DFT results

When ScInS3 (Cmc21) is calculated with r2SCAN+rVV10, the Sc phonon band center is 199 1/cm, the In phonon band center is 123 1/cm and the S phonon band center is 241 1/cm.

We ran r2SCAN on LaZrO2N (Pnma) (T = 600 K) and found that its lattice component of thermal conductivity (κ_l) is 2.1 W m⁻¹ K⁻¹, its k_L (no isotope scattering) is 2.1 W m⁻¹ K⁻¹, its lattice thermal conductivity including grain-boundary scattering (100 nm grains) is 1.9 W m⁻¹ K⁻¹, its phononic thermal diffusivity is 0.77 mm²/s, its C_V per unit volume is 2.78 MJ/(m³ K) and its specific-heat-weighted anharmonic phonon linewidth in percent of frequency is 7.9.